Task: estimate the PET-MAD-S 1.6 (machine-learned potential) result for SnSi11 (space group P3m1).
Answer: E_form 0.08 eV per atom

Task: estimate the PET-MAD-S 1.6 (machine-learned potential) result for Ta2Pd (space group Fmmm).
Answer: E_form -0.21 eV per atom

Task: estimate the SevenNet-0 (machine-learned potential) result for Cu2ZnHfS4 (space group I-42m).
Answer: E_form -0.77 eV per atom

Task: estimate the r2SCAN+rVV10 result for ordered Sn0.4Ge0.6S0.4Se0.6 (space group R3m).
Answer: E_form -0.30 eV per atom

Task: estimate the PET-MAD-S 1.6 (machine-learned potential) result for ordered Sc0.4In0.2Ga0.4N (space group C2/m).
Answer: E_form -0.91 eV per atom

Q: What does PET-OMAD-S (machine-learned potential) give for HfTa2AlC4 (space group Pmmm)?
A: The E_form is -0.53 eV per atom.

Task: estimate the DFT (PBEsol) result for Mg2Zn2SSe3 (space group R3m).
Answer: E_form -0.95 eV per atom

Q: What does DFT (PBEsol) give for SrH2PbO2Br2 (space group Cm)?
A: The E_form is -1.63 eV per atom.

Q: What does DFT (PBEsol) give for C15b MgYNi4?
A: The E_form is -0.39 eV per atom.

Task: estimate the hybrid DFT (HSE06) result for HfTa2VC2 (space group Pm) (remark: doubtful: it includes the strain energy of another functional's geometry).
Answer: E_form -0.64 eV per atom

Q: What does PET-OMat-S (machine-learned potential) give for ordered In0.2Ga0.6Al0.2N (space group Imm2)?
A: The E_form is -0.56 eV per atom.

Task: estimate the DFT-LDA result for Zr2TiNbN4 (space group I4/mmm) (remark: doubtful: it includes the strain energy of another functional's geometry).
Answer: E_form -1.93 eV per atom

Q: What does rSCAN give for ordered PbS0.75Te0.25 (space group C2/m) (remark: doubtful: it includes the strain energy of another functional's geometry)?
A: The E_form is -0.61 eV per atom.

Q: What does r2SCAN+D3(BJ) give for W3MoS8 (space group Pmm2)?
A: The E_form is -1.02 eV per atom.

Task: estimate the hybrid DFT (HSE06) result for Be2Cd2ZnTe5 (space group R3m).
Answer: E_form -0.48 eV per atom

Q: What does r2SCAN+SOC give for CsAu2Cl2I (space group P21/m)?
A: The E_form is -0.82 eV per atom.

Q: What does DFT (PBEsol) give for Pt3B (space group P6322)?
A: The E_form is -0.17 eV per atom.

Q: What does hybrid DFT (HSE06) give for Cu2SiTe3 (space group Imm2) (remark: doubtful: it includes the strain energy of another functional's geometry)?
A: The E_form is -0.19 eV per atom.

Q: What does hybrid DFT (HSE06) give for Fe3PdP (space group Pm-3m) (remark: doubtful: it includes the strain energy of another functional's geometry)?
A: The E_form is 0.14 eV per atom.

Q: What does MACE-MPA-0 (machine-learned potential) give for EuMnCoP2 (space group I-4m2)?
A: The E_form is -0.92 eV per atom.

Q: What does AM05 give for Ba2Al7Sn (space group P-4m2)?
A: The E_form is -0.25 eV per atom.

Task: estimate the rVV10 result for Hf2ZrS2Te4 (space group C2/m).
Answer: E_form -1.08 eV per atom

Q: What does hybrid DFT (HSE06) give for Ba2ZrGeO6 (space group Fm-3m) (remark: doubtful: it includes the strain energy of another functional's geometry)?
A: The E_form is -2.89 eV per atom.

Q: What does DFT (r2SCAN) give for ordered SnS1.5Te0.5 (space group Pm) (remark: doubtful: it includes the strain energy of another functional's geometry)?
A: The E_form is -0.37 eV per atom.

Task: estimate the DFT (r2SCAN) result for LaRhAl4Si2 (space group P4/mmm).
Answer: E_form -0.69 eV per atom

Q: What does SevenNet-0 (machine-learned potential) give for KAuSeS (space group Pmc21)?
A: The E_form is -0.60 eV per atom.

Q: What does hybrid DFT (HSE06) give for SiO2 (space group P1) (remark: doubtful: it includes the strain energy of another functional's geometry)?
A: The E_form is -2.89 eV per atom.
In experiments on SiO2 (phase not stated), the formation enthalpy is -217.7 kcal/mol, or -3.147 eV/atom (298 K, crystalline).

Q: What does DFT (PBEsol) give for In6GaP4As3 (space group R3m)?
A: The E_form is -0.21 eV per atom.

Task: estimate the DFT (PBEsol) result for MgCuLa (space group P-62m).
Answer: E_form 0.06 eV per atom

Task: estimate the hybrid DFT (HSE06) result for RhIn (space group P213).
Answer: E_form -0.52 eV per atom

Q: What does r2SCAN+D3(BJ)-ATM+SOC give for Sb4AlN5 (space group I-4m2)?
A: The E_form is 0.41 eV per atom.

Task: estimate the PBEsol+D3(BJ) result for CdSiN2 (space group I-42d).
Answer: E_form -0.76 eV per atom